At the r2SCAN level, interstitial O near the interface of SiO₂ with GaN of either polarity (0.2 Å into the GaN from interface 1, the Ga face, (0001), of GaN against SiO2, bonded to 2 Ga + 1 N at charge +2, bonded to 3 Ga at charge -2) (remark: one site in one model; the same calculation in HSE06 missed its lab check) shows a transition level above valence band of GaN (0/-2) of 1.56 eV.
According to r2SCAN, a substitutional Se at the N dangling-bond site (two Si neighbours) close to the Si₃N₄/GaN polar-face interfaces (5.4 Å inside the a-Si₃N₄ layer, measured from interface 1 with the Ga-face (0001) of GaN) (remark: one site in one model; a metastable level in HSE06; the same calculation in HSE06 missed its lab check) has a transition level above valence band of GaN (+1/0) of 0.68 eV.
According to r2SCAN, O vacancy close to the GaN(0001)/Al₂SiO₅ interface (1.1 Å inside the a-Al₂SiO₅ layer, measured from interface 2 with the N-face (0001̄) of GaN) (remark: one site in one model; a lower structure may be missing; the same calculation in HSE06 missed its lab check) has a transition level above valence band of GaN (+2/0) of 1.85 eV.
According to r2SCAN, V_N + H near the Al₂O₃/GaN(0001) interface (distance from interface 1 1.5 Å, within GaN, (0001) Ga-face in contact with Al₂O₃) (remark: one site in one model; one charge is only metastable; includes a wider rearrangement of the stack; its depth differs with its charge; the same calculation in HSE06 missed its lab check) has a transition level above valence band of GaN (0/-1) of 2.86 eV, a transition level above valence band of GaN (0/-2) of 2.85 eV and a transition level above valence band of GaN (-1/-2) of 2.83 eV.